Calculated properties

| crystal | symmetry | system | functional | remark | result |
|---|---|---|---|---|---|
| CsYTe2 | R-3m | - | r2SCAN | - | K_0 29 GPa |
| TiV2MoO10 | P4/n | - | r2SCAN+rVV10 | - | formation energy from the elements -2.5 eV/atom |
| Ca3Ga2 | P42/mnm | - | r2SCAN | the magnetic order is undecided | magnetic moment per atom 0.1 Bohr magnetons per atom |
| Tc2CoRu | Cmcm | - | r2SCAN | - | ρ 11.44 g/cm3; energy relative to competing phases 32 meV atom⁻¹; cohesive energy 5.90 eV/atom; electronic DOS g(E_F) 0.51 per eV per atom |
| LiZn2Be2AlS6 | Pna21 | - | r2SCAN, without spin-orbit coupling, over all directions | - | effective mass of electrons 0.57 mₑ |
| AlVO(PO4) | C2/c | - | HSE06 | - | calculated smallest direct band-gap energy E_g,dir 4.18 eV; ρ 3.78 g/cm3; energy relative to competing phases 66 meV atom⁻¹ |
| Tl2Ge7S8 | P21/c | - | HSE06 | - | calculated smallest direct band-gap energy E_g,dir 1.16 eV |
| MgHgTe2 | R3m | - | r2SCANh | - | calculated electronic band gap 1.1 eV |
| K2Pd3HfSe6 | R-3m | - | r2SCAN | - | volume per atom 26 A^3/atom |
| Cu2Cd5GaS8 | P-42m | (110) surface, slab: large | RPBE | - | COOH adsorption energy (RPBE) -0.82 eV; HCOO adsorption energy (RPBE) -0.18 eV; E_ads(COOH) − E_ads(HCOO) (RPBE) -0.64 eV |
| HAs3O8 | P1 | - | r2SCAN+D4 | - | volume per atom 12 A^3/atom |
| Hg8Cd15SnSe8S16 | P1 | (01-1) surface | r2SCAN+rVV10 | - | surface energy σ 0.4 J m-2 |